Relaxed structures from a DFT study of interstitial Fe near the interface of Si4O5N2 on Si(001)

They can include metastable forms and reference structures, such as a clean host or a free molecule. Learned potentials proposed many of the starting structures, and made any amorphous part.

A periodic cell (FeH6N22O54Si154, charge +1, net moment 1 μB), relaxed in r2SCAN:
237
Lattice="11.5491 0 0 0 11.5491 0 -0.5436 -0.5228 28.8671" pbc="T T T"
O 10.921 7.268 0.158
O 0.389 11.33 0.29
O 3.295 11.329 0.316
Si 10.292 11.413 0.482
Si 2.161 3.413 0.58
Si 9.309 3.834 0.565
O 5.122 6.049 0.575
Si 4.574 7.605 0.638
Si 4.942 11.254 0.604
Si 5.261 3.279 0.812
Fe 3.262 5.315 0.911
Si 2.259 7.602 0.941
Si 9.471 7.453 0.985
Si 1.835 11.319 1.107
Si 9.542 1.782 1.799
O 5.564 8.078 1.829
Si 9.55 9.58 1.947
Si 5.473 1.455 2.127
Si 5.487 5.219 2.054
Si 1.803 1.792 2.243
Si 9.305 5.527 2.208
Si 1.601 5.658 2.214
Si 5.543 9.678 2.282
Si 1.833 9.4 2.389
Si 7.57 1.733 3.26
Si 11.315 1.863 3.41
Si 7.62 9.667 3.387
Si 3.608 5.567 3.508
Si 7.366 5.641 3.453
Si 11.236 5.583 3.529
Si 11.333 9.46 3.503
Si 3.682 1.741 3.617
Si 3.701 9.578 3.737
Si 7.472 3.658 4.737
Si 7.481 7.644 4.726
Si 7.57 -0.053 4.818
Si 11.352 11.452 4.782
Si 3.68 3.693 4.913
Si 11.349 3.685 4.889
Si 3.695 7.53 4.871
Si 11.318 7.547 4.861
Si 3.627 -0.085 5.044
Si 5.643 -0.11 6.22
Si 9.462 -0.096 6.194
Si 1.732 3.691 6.243
Si 5.622 3.681 6.22
Si 9.382 3.704 6.181
Si 1.728 7.54 6.189
Si 5.624 7.568 6.199
Si 9.374 7.558 6.174
Si 1.655 -0.104 6.251
Si 1.696 9.486 7.536
Si 9.421 9.504 7.532
Si 1.707 1.788 7.617
Si 5.607 1.776 7.597
Si 9.433 1.796 7.582
Si 1.73 5.637 7.583
Si 5.632 5.634 7.558
Si 9.399 5.638 7.554
Si 5.596 9.499 7.558
Si 3.663 1.762 8.925
Si 3.682 5.642 8.921
Si 11.339 5.641 8.932
Si 3.63 9.508 8.877
Si 7.513 9.506 8.923
Si 11.344 9.497 8.909
Si 7.515 1.766 8.952
Si 11.348 1.789 8.964
Si 7.514 5.638 8.959
Si -0.189 -0.15 10.318
Si 3.642 -0.156 10.29
Si 7.502 -0.147 10.333
Si -0.189 3.706 10.3
Si 3.669 3.687 10.265
Si 7.505 3.69 10.284
Si -0.189 7.598 10.276
Si 3.645 7.606 10.257
Si 7.513 7.594 10.285
Si 1.757 3.668 11.64
Si 5.581 3.695 11.636
Si 9.422 3.654 11.622
Si 9.447 7.617 11.631
Si 5.566 7.671 11.614
Si 1.748 -0.159 11.693
Si 5.544 -0.149 11.672
Si 9.44 -0.145 11.687
Si 1.733 7.57 11.658
Si 9.466 5.624 12.845
Si 5.521 5.706 12.852
Si 5.546 1.77 13.024
Si 1.741 5.597 12.966
Si 1.732 1.766 13.065
Si 9.429 1.77 13.06
Si 1.79 9.472 13.082
Si 5.599 9.533 13.117
Si 9.433 9.504 13.078
Si 7.5 5.785 14.046
Si -0.229 5.446 14.251
Si 3.678 5.684 14.313
Si -0.197 1.717 14.445
Si 7.465 1.734 14.385
Si 3.658 1.822 14.445
Si -0.166 9.427 14.398
Si 3.698 9.468 14.533
Si 7.541 9.635 14.517
Si 7.312 3.868 15.288
Si -0.139 7.372 15.527
Si 7.513 7.559 15.594
Si -0.195 -0.233 15.809
Si 3.722 -0.093 15.823
Si -0.278 3.621 15.839
Si 3.596 3.818 15.751
Si 3.718 7.483 15.879
Si 7.608 -0.006 16.059
Si 9.053 3.865 16.749
Si 5.608 4.453 16.804
Si 9.473 7.094 16.774
Si 1.667 6.89 16.933
Si 1.734 0.178 17.031
H 1.714 1.677 17.044
Si 5.764 6.806 16.951
Si 1.688 4.382 17.069
Si 5.569 -0.037 17.317
N 9.273 5.437 17.406
Si 9.669 -0.038 17.473
O 8.291 2.767 17.783
O 1.35 7.858 18.231
O 5.353 10.115 18.216
O 6.027 3.96 18.35
N 5.64 1.348 18.436
N 9.763 7.639 18.414
O 10.236 1.122 18.521
O 6.266 6.978 18.509
O 9.457 10.24 18.463
Si 6.889 2.606 18.611
O 1.972 3.715 18.551
Si 9.692 6.01 18.941
Si 1.834 -0.052 19.367
O 11.125 5.443 19.447
Si 9.373 8.94 19.422
N 3.55 -0.102 19.623
O 3.401 8.67 19.564
Si 4.416 9.94 19.557
Si 1.793 8.38 19.69
Si 4.53 1.322 19.798
Si 7.125 7.06 19.884
Si 10.857 1.328 20.025
N 1.035 1.49 19.952
Si 1.913 3.041 20.029
N 7.786 8.663 20.014
O 7.39 2.325 20.116
N 8.475 5.921 20.117
N 1.173 9.995 20.067
N 3.474 2.529 20.575
O 1.346 7.103 20.678
O 7.545 -0.301 20.805
Si 0.438 5.702 20.804
O 10.354 9.033 20.767
O 5.399 9.702 20.82
O 10.587 0.004 20.906
O 10.13 2.513 20.87
H 6.138 6.827 20.939
O 1.317 4.297 20.974
Si 7.005 9.744 21.067
Si 7.036 1.185 21.237
Si -0.123 10.204 21.182
N 5.356 1.159 21.355
Si 9.008 5.64 21.718
N 10.742 5.868 22.016
H 2.883 0.534 22.098
Si 3.867 1.62 22.075
Si 9.245 2.67 22.243
O 8.619 4.155 22.229
O 7.992 1.65 22.456
O 8.103 6.687 22.562
O 7.315 9.273 22.604
O 0.507 10.391 22.681
Si 7.233 7.815 23.306
O 5.644 7.423 23.356
O 10.189 2.429 23.526
O 3.934 2.055 23.654
H 1.293 4.769 23.699
Si 10.96 6.163 23.697
O 10.794 7.747 24.057
Si 0.993 10.897 24.166
H 7.078 4.397 24.31
N 0.864 5.468 24.292
O 3.225 8.092 24.325
O 2.507 -0.071 24.375
O 9.664 5.53 24.46
O 0.061 0.567 24.667
Si 4.708 7.519 24.668
Si 3.584 1.026 24.902
Si 10.465 1.671 24.918
N 7.839 7.746 24.913
N 0.874 9.482 25.123
N 7.122 4.956 25.152
Si 8.398 6.087 25.301
Si 10.904 8.747 25.333
O 4.92 0.254 25.393
O 4.608 6.038 25.369
O 9.789 9.907 25.434
Si 2.194 8.502 25.53
O 9.184 0.916 25.564
N 5.38 8.629 25.801
Si 1.353 5.552 25.94
O 10.909 2.816 25.96
Si 7.064 8.829 26.019
N 7.274 10.547 26.012
Si 5.752 5.162 26.144
O 3.065 1.926 26.157
O 1.823 7.074 26.214
Si 8.898 11.017 26.223
O 2.494 4.469 26.35
Si 5.937 -0.084 26.625
O 2.954 9.384 26.644
O 10.888 7.895 26.708
N 5.12 3.684 26.771
Si 3.436 3.301 26.948
N 8.878 6.143 26.934
N 0.03 5.24 27.01
Si 4.455 9.121 27.141
O 6.499 1.298 27.26
Si -0.39 3.601 27.334
O 6.299 6.026 27.421
Si 10.469 6.493 27.415
O 7.455 8.38 27.539
O 9.223 11.033 27.82
Si 6.119 2.753 27.883
Si 7.638 6.797 27.93
N 5.094 10.553 27.864
O 0.74 2.716 28.093
O 4.393 7.9 28.191
O 7.491 3.432 28.404
O 9.98 3.625 28.418
H 1.158 7.42 28.492
N 3.217 3.061 28.717

A periodic cell (FeH6N22O54Si154, charge +1, net moment 1 μB), relaxed in r2SCAN:
237
Lattice="11.5491 0 0 0 11.5491 0 -0.5436 -0.5228 28.8671" pbc="T T T"
O 10.925 7.294 0.161
O 0.411 11.313 0.299
O 3.326 11.292 0.334
Si 4.503 7.549 0.394
Si 10.313 11.406 0.489
Si 2.219 3.421 0.627
Si 9.327 3.854 0.555
Si 4.982 11.224 0.592
Si 5.294 3.335 0.811
Fe 3.461 5.337 0.947
Si 9.479 7.464 0.99
Si 2.238 7.568 1.023
Si 1.862 11.3 1.109
O 5.607 7.891 1.561
Si 9.564 1.783 1.789
Si 9.571 9.571 1.964
Si 5.503 1.458 2.095
Si 5.589 9.473 2.146
Si 9.311 5.527 2.21
Si 1.641 5.589 2.198
Si 1.833 1.769 2.251
Si 5.431 5.093 2.313
Si 1.836 9.393 2.405
Si 7.589 1.695 3.25
Si 11.335 1.833 3.408
Si 7.61 9.574 3.356
Si 11.261 5.528 3.52
Si 7.394 5.61 3.504
Si 11.345 9.43 3.52
Si 3.721 1.688 3.609
Si 3.546 5.517 3.618
Si 3.77 9.474 3.666
Si 7.488 3.6 4.754
Si 7.509 7.606 4.763
Si 7.564 11.429 4.779
Si 11.368 11.42 4.785
Si 11.354 3.643 4.897
Si 3.717 7.496 4.909
Si 11.345 7.499 4.853
Si 3.669 3.604 4.958
Si 3.679 11.372 4.989
Si 5.633 3.643 6.233
Si 9.395 3.66 6.197
Si 1.74 7.503 6.204
Si 5.647 7.536 6.226
Si 9.409 7.515 6.187
Si 1.699 11.389 6.217
Si 5.662 11.397 6.211
Si 9.461 11.403 6.172
Si 1.723 3.633 6.273
Si 1.712 9.453 7.539
Si 9.441 9.468 7.533
Si 1.724 1.718 7.616
Si 5.619 1.731 7.598
Si 9.436 1.741 7.578
Si 1.744 5.595 7.592
Si 5.646 5.597 7.573
Si 9.417 5.598 7.565
Si 5.615 9.471 7.571
Si 3.676 1.724 8.929
Si 3.695 5.608 8.931
Si 11.355 5.604 8.941
Si 3.645 9.479 8.883
Si 7.534 9.475 8.929
Si 11.36 9.469 8.912
Si 7.525 1.728 8.955
Si 11.358 1.733 8.957
Si 7.53 5.605 8.969
Si -0.179 -0.187 10.33
Si 7.517 -0.18 10.341
Si -0.174 3.659 10.292
Si 3.682 3.651 10.268
Si 7.519 3.654 10.286
Si -0.175 7.567 10.279
Si 3.657 7.577 10.262
Si 7.528 7.564 10.292
Si 3.654 11.361 10.299
Si 1.768 3.637 11.641
Si 9.438 3.621 11.621
Si 5.594 3.666 11.637
Si 5.579 7.646 11.619
Si 9.461 7.592 11.636
Si 1.76 -0.185 11.701
Si 5.558 -0.176 11.678
Si 9.451 -0.172 11.697
Si 1.745 7.545 11.662
Si 9.479 5.596 12.842
Si 5.532 5.68 12.852
Si 5.559 1.745 13.028
Si 1.751 5.57 12.965
Si 1.744 1.742 13.071
Si 9.441 1.746 13.066
Si 1.801 9.448 13.089
Si 5.611 9.509 13.123
Si 9.444 9.479 13.086
Si 7.513 5.764 14.043
Si -0.218 5.426 14.253
Si 3.689 5.662 14.313
Si 7.477 1.716 14.39
Si 3.671 1.803 14.448
Si -0.155 9.41 14.406
Si -0.187 1.7 14.451
Si 3.709 9.451 14.538
Si 7.551 9.617 14.524
Si 7.323 3.852 15.292
Si -0.13 7.354 15.53
Si 7.523 7.539 15.592
Si -0.184 -0.246 15.816
Si 3.735 -0.108 15.828
Si -0.27 3.607 15.843
Si 3.605 3.801 15.754
Si 3.727 7.465 15.878
Si 7.619 -0.019 16.066
Si 9.061 3.856 16.756
Si 5.617 4.441 16.805
Si 9.481 7.081 16.777
Si 1.677 6.877 16.935
Si 1.746 0.174 17.032
H 1.728 1.673 17.032
Si 5.774 6.794 16.952
Si 1.695 4.372 17.069
Si 5.579 -0.044 17.326
N 9.279 5.427 17.415
Si 9.68 -0.038 17.478
O 8.297 2.758 17.785
O 1.364 7.848 18.23
O 5.358 10.11 18.223
N 5.65 1.343 18.442
O 6.035 3.954 18.352
N 9.765 7.636 18.414
O 10.243 1.13 18.52
O 6.274 6.976 18.51
O 9.471 10.239 18.465
Si 6.897 2.602 18.617
O 1.972 3.712 18.553
Si 9.693 6.008 18.949
Si 1.84 -0.048 19.368
Si 9.38 8.939 19.423
O 11.125 5.442 19.457
N 3.555 -0.1 19.629
O 3.406 8.67 19.572
Si 4.42 9.941 19.566
Si 1.797 8.379 19.69
Si 4.537 1.323 19.803
Si 7.128 7.067 19.888
Si 10.859 1.334 20.028
N 1.038 1.492 19.956
Si 1.916 3.043 20.033
N 7.79 8.67 20.013
O 7.399 2.333 20.122
N 8.476 5.929 20.127
N 1.174 9.996 20.053
N 3.48 2.535 20.57
O 1.347 7.106 20.68
O 7.548 -0.29 20.801
Si 0.439 5.704 20.813
O 10.363 9.031 20.767
O 5.405 9.707 20.827
O 10.577 0.002 20.889
O 10.142 2.515 20.889
H 6.139 6.839 20.943
O 1.321 4.301 20.977
Si 7.012 9.755 21.067
Si 7.044 1.194 21.244
Si -0.119 10.211 21.17
N 5.363 1.173 21.361
Si 9.008 5.652 21.729
N 10.744 5.875 22.026
H 2.898 0.549 22.102
Si 3.873 1.641 22.077
O 8.616 4.167 22.232
Si 9.25 2.684 22.258
O 8.002 1.655 22.463
O 8.11 6.704 22.574
O 7.33 9.291 22.603
O 0.527 10.437 22.654
Si 7.24 7.839 23.313
O 5.653 7.446 23.355
O 3.925 2.104 23.646
O 10.178 2.474 23.558
H 1.344 4.874 23.703
Si 10.956 6.192 23.706
O 10.754 7.776 24.044
Si 0.997 10.936 24.146
N 0.874 5.537 24.306
O 3.226 8.106 24.289
O 2.505 -0.018 24.368
H 7.077 4.417 24.355
O 9.666 5.551 24.476
O 0.055 0.594 24.652
Si 4.709 7.553 24.662
Si 3.585 1.077 24.901
Si 10.483 1.71 24.942
N 7.835 7.784 24.924
N 0.856 9.503 25.069
N 7.119 5.003 25.178
Si 8.4 6.125 25.312
Si 10.892 8.779 25.314
O 4.943 0.324 25.371
O 4.607 6.083 25.379
O 9.786 9.946 25.425
Si 2.192 8.553 25.48
O 9.21 0.964 25.613
N 5.374 8.68 25.789
O 10.976 2.835 25.986
Si 1.38 5.614 25.953
Si 7.057 8.876 26.024
N 7.282 10.597 26.009
O 3.074 1.967 26.166
Si 5.745 5.215 26.169
O 1.86 7.141 26.23
Si 8.91 11.05 26.233
O 2.488 4.487 26.329
O 2.946 9.56 26.485
Si 5.959 -0.005 26.608
N 5.139 3.706 26.745
O 10.9 7.937 26.699
N 8.886 6.195 26.941
Si 3.45 3.349 26.952
N 0.047 5.293 27.012
Si 4.409 9.272 27.059
O 6.537 1.361 27.259
Si -0.356 3.654 27.348
O 6.305 6.097 27.433
Si 10.479 6.539 27.415
O 7.453 8.435 27.548
N 5.088 10.654 27.826
O 9.24 11.025 27.83
Si 6.143 2.817 27.867
Si 7.649 6.852 27.937
O 0.771 2.813 28.157
O 4.191 8.182 28.198
O 7.513 3.488 28.398
O 9.992 3.66 28.409
H 1.143 7.23 28.543
O 4.09 5.582 28.598
N 3.245 3.041 28.728

A periodic cell (FeH6N22O54Si154, charge +2), relaxed in r2SCAN:
237
Lattice="11.5491 0 0 0 11.5491 0 -0.5436 -0.5228 28.8671" pbc="T T T"
Fe 2.72 5.558 0.185
O 10.958 7.276 0.18
O 0.401 11.34 0.336
O 3.295 11.319 0.339
Si 2.153 3.377 0.526
Si 10.301 11.422 0.514
Si 9.317 3.833 0.576
O 4.608 6.052 0.64
Si 4.442 7.705 0.592
Si 4.95 11.257 0.609
Si 5.193 3.358 0.789
Si 2.145 7.826 0.794
Si 9.496 7.456 1.002
Si 1.846 11.344 1.14
Si 9.55 1.791 1.815
O 5.509 8.04 1.773
Si 9.55 9.584 1.96
Si 5.465 1.505 2.094
Si 5.332 5.297 2.066
Si 1.749 5.663 2.134
Si 9.324 5.528 2.215
Si 1.823 1.836 2.282
Si 5.54 9.637 2.275
Si 1.803 9.431 2.465
Si 7.561 1.744 3.25
Si 11.319 1.883 3.424
Si 7.328 5.645 3.388
Si 11.322 5.595 3.445
Si 7.61 9.645 3.385
Si 11.303 9.479 3.546
Si 3.708 1.757 3.633
Si 3.6 5.605 3.606
Si 3.713 9.557 3.756
Si 7.454 3.678 4.712
Si 7.476 7.622 4.715
Si 7.555 -0.054 4.8
Si 11.347 -0.075 4.805
Si 11.362 3.726 4.874
Si 11.332 7.532 4.852
Si 3.633 -0.087 5.046
Si 3.663 3.691 4.964
Si 3.695 7.553 4.96
Si 5.646 -0.107 6.223
Si 9.444 -0.085 6.19
Si 5.631 3.693 6.23
Si 9.378 3.729 6.154
Si 1.71 7.547 6.225
Si 9.378 7.542 6.158
Si 5.65 7.573 6.229
Si 1.66 -0.1 6.258
Si 1.713 3.693 6.269
Si 9.424 9.501 7.516
Si 1.706 1.786 7.632
Si 5.61 1.781 7.601
Si 9.427 1.815 7.566
Si 1.728 5.639 7.607
Si 5.638 5.637 7.579
Si 9.398 5.64 7.556
Si 1.693 9.498 7.557
Si 5.606 9.509 7.572
Si 3.667 1.764 8.932
Si 3.686 5.642 8.934
Si 11.334 5.64 8.942
Si 3.638 9.508 8.886
Si 7.527 9.507 8.925
Si 11.335 9.501 8.912
Si 7.52 1.774 8.952
Si 11.338 1.788 8.961
Si 7.522 5.638 8.971
Si 3.648 -0.155 10.296
Si -0.194 -0.148 10.321
Si 7.513 -0.143 10.332
Si -0.189 3.701 10.304
Si 3.674 3.686 10.274
Si 7.509 3.69 10.292
Si -0.189 7.599 10.279
Si 3.649 7.606 10.266
Si 7.519 7.596 10.29
Si 9.426 3.648 11.63
Si 1.759 3.663 11.644
Si 5.587 3.691 11.643
Si 9.451 7.616 11.637
Si 5.573 7.669 11.62
Si 1.749 -0.162 11.693
Si 5.555 -0.153 11.673
Si 9.443 -0.147 11.694
Si 1.735 7.568 11.66
Si 9.47 5.622 12.847
Si 5.524 5.703 12.857
Si 5.553 1.765 13.028
Si 1.744 5.595 12.966
Si 1.738 1.76 13.066
Si 9.435 1.766 13.066
Si 1.794 9.469 13.083
Si 5.606 9.529 13.119
Si 9.438 9.499 13.082
Si 7.506 5.779 14.051
Si -0.222 5.441 14.254
Si 3.682 5.678 14.317
Si -0.19 1.708 14.449
Si 7.473 1.725 14.391
Si 3.664 1.812 14.447
Si -0.16 9.421 14.4
Si 3.703 9.462 14.533
Si 7.547 9.625 14.521
Si 7.317 3.86 15.289
Si -0.131 7.367 15.529
Si 7.518 7.551 15.6
Si -0.186 -0.242 15.811
Si 3.73 -0.103 15.825
Si -0.268 3.614 15.835
Si 3.603 3.81 15.75
Si 3.724 7.477 15.882
Si 7.619 -0.019 16.059
Si 9.063 3.856 16.748
Si 5.615 4.444 16.809
Si 9.482 7.084 16.778
Si 1.674 6.884 16.937
Si 1.742 0.165 17.033
H 1.721 1.664 17.046
Si 5.77 6.797 16.959
Si 1.696 4.375 17.069
Si 5.581 -0.053 17.315
N 9.285 5.426 17.407
Si 9.679 -0.052 17.477
O 8.303 2.755 17.776
O 1.356 7.848 18.237
O 5.369 10.099 18.215
N 5.655 1.335 18.425
O 6.04 3.946 18.351
N 9.774 7.626 18.418
O 10.247 1.109 18.521
O 1.977 3.704 18.547
O 6.274 6.963 18.517
O 9.465 10.226 18.465
Si 6.903 2.592 18.607
Si 9.706 5.996 18.944
Si 1.847 -0.067 19.369
Si 9.384 8.927 19.426
O 11.139 5.429 19.451
N 3.563 -0.117 19.616
O 3.414 8.655 19.563
Si 4.431 9.924 19.557
Si 1.806 8.367 19.695
Si 4.544 1.307 19.784
Si 7.137 7.042 19.89
Si 10.871 1.316 20.023
N 1.049 1.477 19.951
Si 1.926 3.026 20.024
N 7.799 8.643 20.021
O 7.408 2.305 20.11
N 8.489 5.902 20.122
N 1.189 9.982 20.077
N 3.491 2.515 20.561
O 1.361 7.088 20.683
O 7.561 -0.322 20.809
Si 0.458 5.684 20.804
O 10.366 9.021 20.771
O 5.411 9.685 20.822
O 10.601 -0.006 20.908
O 10.143 2.502 20.865
O 1.332 4.279 20.973
H 6.157 6.807 20.951
Si 7.016 9.726 21.071
Si 7.05 1.166 21.231
Si -0.112 10.192 21.185
N 5.37 1.139 21.34
Si 9.026 5.617 21.718
N 10.761 5.846 22.021
H 2.887 0.528 22.086
Si 3.883 1.603 22.055
Si 9.26 2.648 22.238
O 8.642 4.138 22.245
O 8.003 1.634 22.453
O 8.136 6.665 22.579
O 7.328 9.252 22.61
O 0.507 10.379 22.692
Si 7.261 7.796 23.311
O 5.677 7.386 23.369
O 10.213 2.391 23.514
O 3.968 2.025 23.638
Si 10.97 6.169 23.693
H 1.193 4.671 23.783
O 10.81 7.756 24.028
Si 1.019 10.878 24.166
H 7.083 4.419 24.327
N 0.86 5.462 24.323
O 3.251 8.07 24.335
O 2.547 -0.12 24.356
O 9.699 5.528 24.489
O 0.113 0.565 24.691
Si 4.741 7.512 24.675
Si 3.618 0.988 24.871
Si 10.503 1.662 24.914
N 7.873 7.738 24.923
N 0.897 9.461 25.13
N 7.149 4.956 25.183
Si 8.428 6.083 25.319
Si 10.928 8.725 25.326
O 4.955 0.245 25.403
O 4.644 6.05 25.418
Si 2.223 8.49 25.535
O 9.82 9.886 25.479
O 9.239 0.91 25.597
N 5.415 8.649 25.781
O 10.933 2.859 25.922
Si 1.387 5.545 25.947
Si 7.097 8.826 26.021
N 7.309 10.547 26.044
O 3.066 1.899 26.107
Si 5.781 5.156 26.176
O 1.863 7.058 26.236
O 2.535 4.456 26.32
Si 8.935 11.012 26.252
Si 5.96 -0.091 26.644
O 2.979 9.373 26.65
O 10.928 7.814 26.666
N 5.138 3.661 26.753
Si 3.463 3.258 26.889
N 8.915 6.109 26.959
Si 4.488 9.116 27.126
N 0.162 5.197 27.165
O 6.486 1.287 27.32
Si -0.377 3.537 27.349
Si 10.504 6.458 27.448
O 6.323 5.958 27.505
O 7.468 8.344 27.538
O 9.25 11.032 27.849
Si 6.11 2.758 27.904
N 5.106 10.542 27.874
Si 7.665 6.771 27.954
O 0.675 2.547 28.098
O 4.461 7.858 28.134
O 7.481 3.418 28.442
O 9.968 3.613 28.396
H 1.026 7.933 28.458
N 3.164 3.088 28.637

A periodic cell (FeH6N22O54Si154, charge +2), relaxed in r2SCAN:
237
Lattice="11.5491 0 0 0 11.5491 0 -0.5436 -0.5228 28.8671" pbc="T T T"
O 10.939 7.262 0.15
O 0.411 11.292 0.292
O 3.318 11.301 0.328
Si 9.309 3.82 0.538
Si 10.313 11.393 0.484
Si 2.177 3.368 0.636
O 5.199 6.017 0.606
Si 4.631 7.567 0.618
Si 4.966 11.245 0.605
Si 5.166 3.258 0.813
Si 2.334 7.48 0.907
Si 9.49 7.449 0.975
Fe 3.416 5.16 1.132
Si 1.854 11.245 1.101
Si 9.571 1.771 1.786
O 5.58 8.063 1.834
Si 9.573 9.564 1.95
Si 5.476 1.453 2.144
Si 5.551 5.239 2.103
Si 9.377 5.508 2.186
Si 1.825 1.709 2.263
Si 1.671 5.605 2.264
Si 5.567 9.663 2.289
Si 1.858 9.299 2.36
Si 7.596 1.717 3.249
Si 11.332 1.833 3.411
Si 7.646 9.647 3.388
Si 7.463 5.588 3.475
Si 11.284 5.56 3.545
Si 11.364 9.428 3.492
Si 3.692 1.714 3.641
Si 3.687 5.594 3.563
Si 3.712 9.569 3.726
Si 7.504 7.623 4.723
Si 7.586 -0.071 4.813
Si 7.501 3.614 4.754
Si 11.376 11.42 4.78
Si 11.376 3.65 4.896
Si 3.69 3.677 4.923
Si 3.718 7.549 4.906
Si 11.348 7.529 4.869
Si 3.641 11.438 5.059
Si 5.641 3.666 6.223
Si 9.409 3.68 6.192
Si 1.746 7.532 6.208
Si 9.397 7.531 6.176
Si 5.659 7.553 6.211
Si 5.663 11.417 6.22
Si 9.481 11.429 6.186
Si 1.75 3.678 6.257
Si 1.668 11.427 6.26
Si 9.438 9.484 7.53
Si 1.726 1.768 7.624
Si 5.62 1.755 7.596
Si 9.458 1.767 7.584
Si 1.749 5.623 7.593
Si 5.649 5.617 7.563
Si 9.42 5.616 7.559
Si 1.711 9.474 7.552
Si 5.623 9.484 7.566
Si 3.681 1.749 8.931
Si 7.533 1.754 8.947
Si 3.701 5.629 8.928
Si 11.357 5.628 8.939
Si 3.651 9.495 8.882
Si 7.536 9.491 8.929
Si 11.356 9.484 8.915
Si 11.367 1.775 8.969
Si 7.533 5.623 8.963
Si -0.173 -0.164 10.323
Si 3.66 -0.17 10.294
Si 7.52 -0.158 10.333
Si -0.172 3.691 10.303
Si 3.686 3.673 10.268
Si 7.522 3.673 10.282
Si -0.172 7.584 10.281
Si 3.664 7.594 10.261
Si 7.532 7.579 10.289
Si 9.438 3.641 11.623
Si 1.773 3.657 11.644
Si 5.598 3.682 11.637
Si 9.463 7.606 11.637
Si 5.583 7.661 11.618
Si 1.765 -0.17 11.697
Si 5.563 -0.158 11.674
Si 9.456 -0.152 11.689
Si 1.75 7.561 11.662
Si 9.482 5.612 12.845
Si 5.537 5.694 12.85
Si 5.562 1.76 13.026
Si 1.758 5.588 12.965
Si 1.748 1.756 13.067
Si 9.444 1.761 13.063
Si 1.808 9.462 13.085
Si 5.617 9.524 13.117
Si 9.449 9.495 13.079
Si 7.516 5.777 14.046
Si -0.213 5.436 14.252
Si 3.694 5.675 14.314
Si -0.182 1.709 14.448
Si 7.481 1.725 14.388
Si 3.674 1.814 14.447
Si -0.151 9.422 14.403
Si 3.714 9.464 14.536
Si 7.556 9.631 14.521
Si 7.325 3.859 15.287
Si -0.123 7.364 15.524
Si 7.527 7.553 15.589
Si -0.179 -0.237 15.813
Si 3.74 -0.098 15.825
Si -0.262 3.614 15.839
Si 3.612 3.81 15.752
Si 3.734 7.476 15.873
Si 7.625 -0.011 16.064
Si 9.065 3.857 16.751
Si 5.623 4.448 16.805
Si 9.485 7.085 16.772
Si 5.777 6.802 16.949
Si 1.683 6.881 16.93
Si 1.75 0.179 17.03
H 1.731 1.678 17.031
Si 1.703 4.375 17.071
Si 5.584 -0.039 17.322
N 9.284 5.43 17.402
Si 9.685 -0.039 17.482
O 8.305 2.76 17.782
O 1.367 7.852 18.222
O 5.366 10.111 18.213
O 6.044 3.958 18.349
N 5.655 1.346 18.437
N 9.772 7.633 18.408
O 10.247 1.117 18.532
O 6.273 6.981 18.505
O 9.473 10.233 18.459
Si 6.904 2.603 18.615
O 1.985 3.71 18.55
Si 9.698 6.004 18.94
Si 1.847 -0.053 19.365
O 11.131 5.436 19.442
Si 9.386 8.934 19.419
N 3.563 -0.104 19.62
O 3.416 8.665 19.56
Si 4.428 9.937 19.556
Si 1.807 8.375 19.683
Si 4.543 1.32 19.798
Si 7.13 7.062 19.881
Si 10.871 1.322 20.037
N 1.048 1.487 19.953
Si 1.923 3.038 20.031
N 7.798 8.663 20.01
N 1.185 9.991 20.049
O 7.404 2.328 20.12
N 8.476 5.919 20.112
N 3.486 2.528 20.573
O 1.353 7.1 20.669
O 7.559 -0.297 20.797
Si 0.444 5.7 20.799
O 10.37 9.022 20.76
O 5.412 9.703 20.818
O 10.608 -0.004 20.918
O 10.146 2.505 20.886
H 6.142 6.833 20.936
O 1.321 4.295 20.971
Si 7.018 9.749 21.06
Si 7.05 1.186 21.239
Si -0.104 10.19 21.173
N 5.369 1.159 21.355
Si 9.008 5.64 21.713
N 10.741 5.875 22.006
H 2.894 0.537 22.098
Si 3.879 1.621 22.073
O 8.622 4.157 22.226
Si 9.253 2.673 22.252
O 8.004 1.647 22.461
O 8.107 6.689 22.562
O 7.329 9.282 22.598
O 0.548 10.351 22.665
Si 7.241 7.826 23.298
O 5.653 7.435 23.353
O 10.187 2.457 23.549
O 3.947 2.054 23.653
H 1.255 4.75 23.692
Si 10.957 6.179 23.683
O 10.795 7.761 24.054
Si 1.02 10.879 24.142
H 7.074 4.415 24.308
N 0.859 5.481 24.27
O 3.234 8.109 24.329
O 2.532 -0.088 24.372
O 9.666 5.542 24.457
O 0.072 0.549 24.605
Si 4.718 7.537 24.663
Si 3.597 1.022 24.893
Si 10.512 1.671 24.911
N 7.845 7.763 24.909
N 0.887 9.485 25.127
N 7.123 4.968 25.154
Si 8.4 6.104 25.292
Si 10.914 8.757 25.33
O 4.938 0.272 25.407
O 4.611 6.06 25.376
O 9.799 9.919 25.436
Si 2.2 8.5 25.535
O 9.237 0.942 25.605
N 5.394 8.651 25.795
Si 1.34 5.553 25.915
O -0.488 2.777 25.95
Si 7.078 8.852 26.015
N 7.293 10.576 26.025
O 3.062 1.92 26.147
Si 5.754 5.181 26.143
O 1.822 7.068 26.204
Si 8.923 11.034 26.23
O 2.472 4.456 26.304
Si 5.95 -0.065 26.639
O 10.899 7.908 26.709
O 2.96 9.36 26.67
N 5.104 3.706 26.775
Si 3.419 3.31 26.91
N 8.879 6.164 26.926
N 0.021 5.242 26.995
Si 4.472 9.122 27.139
O 6.474 1.321 27.316
Si -0.407 3.608 27.317
O 6.305 6.033 27.427
Si 10.472 6.502 27.401
O 7.458 8.394 27.54
O 9.241 11.025 27.831
Si 6.071 2.783 27.905
Si 7.644 6.81 27.922
N 5.107 10.555 27.869
O 9.834 3.597 28.238
O 4.442 7.902 28.199
O 0.632 2.783 28.25
O 7.39 3.464 28.531
H 1.2 7.263 28.468
N 3.164 3.072 28.67
